Within BEEF-vdW on rev-vdW-DF2 geometries, an ordered monolayer of the alcohol C10H5F17O (R-OH → RO* + H*, R = 1H,1H,2H,2H-perfluorodecyl, H* on a surface anion) on bare MgO(100) (3.79 molecules per nm², 2 per cell) (remark: not checked against measurements; protons moved, so the layer isn't quite the equation's product) is found to have a grafting energy per molecule from the vapour onto the ungrafted surface (favourable when negative) of -1.44 eV.

Ca segregated to the Σ3(110) twist grain boundary of bcc Mo (0.84 nm² per solute atom) was studied in DFT (r2SCAN) (remark: this method missed its lab check), where its lowest segregation energy, referenced to a substitutional site in bulk Mo (negative values favour segregation) equals -0.07 eV.

Within PBEsol on HSE06 geometries, Ba on the Hf site in monoclinic hafnia (charge -1, spin 1/2, about C1 symmetry, nucleus: O with 2 Hf at 2.00 to 2.06 Å, 1 O at 2.04 Å and 1 Ba at 2.45 Å, 2.04 Å from the atom with the most spin) (remark: this charge is never the stable one) is found to have a ¹⁷O hyperfine coupling (Axx + Ayy + Azz)/3 of -45.5 MHz, a uniaxial hyperfine constant b of the oxygen-17 nucleus (A∥ = a + 2b) of -65.1 MHz, an eQV_zz/h at the ¹⁷O nucleus of -5.62 MHz and a net unpaired spin inside the atomic Voronoi polyhedron of 0.400 electrons.

The complex formed by Ti on the Al site and Y on the Al site in AlN (aluminum nitride) (charge -1, spin 1, about Cs symmetry, nucleus: Al with 4 N at 1.89 to 1.92 Å, 2.85 Å from the atom with the most spin) was studied in PBEsol on HSE06 geometries (remark: the isotropic part lacks core polarization), where its ²⁷Al isotropic hyperfine coupling constant equals 4.87 MHz and its ²⁷Al anisotropic hyperfine constant b (A∥ = a + 2b) equals 0.56 MHz.

Within hybrid DFT (HSE06), the complex formed by O on the N site and a N vacancy in beta-silicon nitride [P6_3/m] (first N site 3-coordinate by Si, mean 1.73 Å, second N site 3-coordinate by Si, mean 1.74 Å, spin-only moments 0 μB (charge +2) and 1 μB (charge +1), charge +2 in a higher-lying local minimum) (remark: one charge is never the lowest (negative U); the pair isn't bound at some charges; such barriers missed their lab check, and real ones can be far lower) is found to have a Marcus barrier for conduction-band electron capture by the +2 charge state of 0.90 eV, a height of the crossing point above the initial-state minimum in the configuration coordinate diagram, hole capture at q = +1 of 0.04 eV and a Marcus barrier for hole capture in charge state +1 of 0.00 eV.

Within r²SCAN with half a core hole, an O atom (neighbours Ga at 1.89 Å (which has 5 O), Ga at 1.95 Å (6 O), Ga at 2.02 Å (5 O)) in In-Ga-O in the amorphous phase (In:Ga at. ratio 1:5) (quenched, defect-free, sample ID 8, 1 eV broadening applied, energy calibrant: measured ZnO peak) (remark: not checked against measurements; a learned potential made the glass) is found to have an O K-edge absorption intensity at the top of peak 1 of 5 (as a cross section) of 1.20 Mb, an O K-edge XAS intensity at the top of peak 2 of 5 (as a cross section) of 0.87 Mb, a peak absorption cross section σ_peak at the oxygen K edge (3rd peak out of 5) of 0.91 Mb, an O K-edge absorption cross section at the 4th of 5 peaks of 0.78 Mb and an O K-edge absorption cross section at the 5th of 5 peaks of 0.63 Mb.

IrF6 adsorbed on Si-terminated IrSi(011) (axes b < a < c) precovered with 19.1 Ir per nm² (simulation cell of 1.57 nm² in the surface plane) was studied in RPBE//rev-vdW-DF2 (remark: the same calculation in rev-vdW-DF2 missed its lab check on clean surfaces), where its adsorption energy E_ads (negative = bound) equals -0.97 eV.

The reaction NH3(g) → N(surface) + 3/2 H2(g) on N-covered Si(100) at 10.2 N atoms/nm², starting from the clean p(2×2) buckled-dimer surface (lateral cell area of 1.18 nm²) was studied in rev-vdW-DF2//r²SCAN+rVV10 (remark: r2SCAN+rVV10 missed its lab check on metals; a rebuilt layer, which a real surface needn't reach), where its mean energy of reaction for building up this coverage from zero equals -0.54 eV.

Within PBE0-D3(BJ)//ωB97X-D3(BJ), the gas-phase oxidative addition of CH3CH2I to Ru(CH2CHCH2)2 to form Ru(CH2CHCH2)2(C2H5)I (remark: the same calculation in ωB97M-V missed its lab check on activation energies; part of the path wasn't followed, so the barrier may be higher; backside and radical paths weren't searched) is found to have an enthalpy of the singlet transition state relative to the separated reactants at 298 K of -48.7 kJ mol⁻¹.

A surface O atom (bonded to H and 2 La, and to Ti of the adsorbate; level with the adsorbate-free surface's top heavy atom; one of 2 alike) beside the adsorbed product of the step O-H* + TiCl4 → O-TiCl3* + HCl on hydroxylated hexagonal La2O3(0001), with 10.0 OH per nm² (coverage 0.83 per nm²) was studied in r²SCAN ΔSCF on r²SCAN+rVV10 geometries (remark: its lab check passed, but had no case like this; one of several forms of this termination; the surface is metastable, as it has a lower form; the product may have lower forms; a little less sure, as it converged slowly), where its O 1s core-level binding energy (CLBE, from the surface's pre-adsorption vacuum level, aligned to one measured peak) equals 534.75 eV.

An Au interstitial defect in sinoite (disilicon dinitride oxide) (ground-state configuration along the migration path) was studied in DFT-PBEsol (remark: a rival form or path lies close; not checked against measurements), where its lowest principal value of the elastic dipole tensor for q = -1, EF = E_VBM (positive = expansive) equals 7.0 eV, its second-largest principal value of the elastic dipole tensor Pij at q = -1 with the Fermi level at the valence band edge (positive sign for expansion) equals 11.1 eV and its largest elastic dipole eigenvalue at charge -1, Fermi energy at the valence-band maximum (positive if the lattice expands) equals 18.0 eV.

The complex formed by Ca on the Ga site and Li on the Ga site in monoclinic gallium(III) oxide (charge 0, spin 1/2, on the Ga site with 4 O at a mean 1.84 Å and the Ga site with 6 O at a mean 2.00 Å, about C1 symmetry, nucleus: Ga with 5 O at 1.87 to 2.04 Å, 3.95 Å from the atom with the most spin) was studied in hybrid DFT (HSE06) (remark: the isotropic part lacks core polarization), where its A_iso(⁶⁹Ga) equals -6.06 MHz and its Ga-69 dipolar hyperfine constant A_dip (A∥ = A_iso + 2A_dip) equals 0.48 MHz.